{"formula": "ordered Hg₀.₅Zn₀.₅S₀.₇₅Se₀.₂₅", "sg": "Pm", "case": "Cl(S) center (site 2 of 3), site fraction 1/12", "xc": "r2SCAN", "a-axis length [Å]": 7.043, "b-axis lattice constant [Å]": 4.081, "c-axis length [Å]": 7.108, "mean dopant-site bond length (CN = 4) [Å]": 2.808, "change in average atomic volume [%]": 2.941}
{"formula": "FePt2", "sg": "P63/mmc", "xc": "r2SCAN", "a-axis length [Å]": 4.352, "c-axis length [Å]": 5.349, "mass density [g/cc]": 16.88, "mean nearest-neighbour (NN) spacing [Å]": 2.567, "shortest interatomic distance d_min [Å]": 2.513}
{"formula": "O1-NiO2", "sg": "P-3m1", "case": "Br substituting for O, 8.33% Br", "xc": "r2SCAN+D3(BJ)", "a-axis length [Å]": 2.814, "c-axis length [Å]": 4.789, "mean dopant-site bond length (CN = 3) [Å]": 2.441, "change in average atomic volume [%]": 12.73}
{"formula": "Ba₂Pt₅Au₅", "sg": "Pmmm", "case": "Ag(Au) center (6-fold site), site fraction 1/10", "xc": "r2SCAN", "a-axis length [Å]": 4.486, "b-axis lattice constant [Å]": 5.615, "c-axis length [Å]": 9.814, "mean dopant-site bond length (CN = 6) [Å]": 2.775, "change in average atomic volume [%]": -0.046}
{"formula": "Zr₂InN MAX phase", "case": "As(N) center, site fraction 1/8", "xc": "r2SCAN", "a-axis length [Å]": 3.353, "c-axis length [Å]": 14.92, "mean dopant-site bond length (CN = 6) [Å]": 2.505, "change in average atomic volume [%]": 3.897}
{"formula": "ordered Mg₀.₂₅Zn₀.₇₅S", "sg": "Pmm2", "xc": "r2SCAN", "a-axis length [Å]": 3.853, "b-axis lattice constant [Å]": 7.719, "c-axis length [Å]": 5.460}
{"formula": "Cu₂Al₃", "sg": "P3̄m1", "case": "Fe(Cu) center, site fraction 1/12", "xc": "r2SCAN", "a-axis length [Å]": 4.110, "c-axis length [Å]": 4.931, "mean dopant-site bond length (CN = 11) [Å]": 2.538, "change in average atomic volume [%]": -0.713}
{"formula": "NbAu₂", "sg": "P6/mmm", "case": "Zr(Nb) center, site fraction 1/9", "xc": "r2SCAN", "a-axis length [Å]": 4.671, "c-axis length [Å]": 2.752, "mean dopant-site bond length (CN = 14) [Å]": 3.007, "change in average atomic volume [%]": 0.720}